DFT results

| Formula | Space group | Method | Density of states within about 0.4 eV of the Fermi energy [states/eV per atom] |
|---|---|---|---|
| Pd-Mg-Al compound Pd$_{4}$MgAl$_{3}$ | Im-3m, cubic | AM05 | 0.354 |